Computed values

- Co9Pd2Al5Te2 in I4/mmm, (001) surface, slab: large: r2SCAN meta-GGA F adsorption energy (r2SCAN) 0.66 eV
- Ti7O11N2 in No. 12: HSE06 hybrid DFT calculated bandgap 2.44 eV
- Zr4N5H in No. 8, (201) surface plane: GGA-PBEsol E_surf 1.26 J m-2
- Sr2BiScO6 in P21/c: r2SCAN+rVV10 total magnetic moment per atom 0.00 Bohr magnetons per atom
- Co2V2O7 in No. 2: HSE06 hybrid DFT calculated direct band gap 2.76 eV
- BiAsO4 in No. 11: G0W0 with spin-orbit coupling calculated bandgap 5.39 eV
- LaPt3 in Pm-3m, (111) surface: r2SCAN meta-GGA E_surf 1.30 J m-2
- RbInO2 in No. 166: HSE06 hybrid DFT calculated bandgap 3.61 eV
- V3Ni10Cu5Pb2 in No. 38: r2SCAN meta-GGA elongation of the Wulff polyhedron 1, Wulff shape flatness 7.9, percentage of total facet area from the dominant form in the equilibrium morphology 81 %, average surface energy γ_avg of the Wulff particle 0.58 J m-2, formation energy of a 5 nm nanoparticle 0.001 eV per atom, Wulff crystal sphericity 0.50
- PdTa2O7 in No. 15: r2SCAN meta-GGA ρ_calc 8.39 g/cm^3, energy relative to competing phases 31 meV/atom, cohesive energy (E_coh) 6.26 eV per atom
- CaY14HfON15 in No. 51: r2SCAN+rVV10 ρ_calc 6.14 g/cm^3, energy relative to competing phases 9 meV/atom, cohesive energy (E_coh) 6.63 eV per atom, DOS at EF 0.07 per eV per atom
- ThIrGe in No. 194: r2SCAN meta-GGA bulk modulus B0 144 GPa
- Ge2SiS6 in No. 72: HSE06 hybrid DFT ΔEf -0.45 eV per atom
- Ag8MnIn7Te12Se3I in P1: r2SCAN+rVV10 largest site-resolved magnetic moment 4.24 Bohr magnetons, energy of the lowest non-ferromagnetic order relative to the ferromagnetic state -4 meV per magnetic atom
- CuCo5Se8 in No. 216: r2SCAN meta-GGA largest site-resolved magnetic moment 1.95 Bohr magnetons, magnetisation μ0M 0.09 T, magnitude of the spin polarization at the Fermi level 82 %, energy of the lowest non-ferromagnetic order relative to the ferromagnetic state 47 meV per magnetic atom
- NbRh4Be3 in P4/mmm: r2SCAN meta-GGA ρ_calc 9.13 g/cm^3, energy relative to competing phases -28 meV/atom, cohesive energy (E_coh) 5.60 eV per atom, DOS at EF 0.20 per eV per atom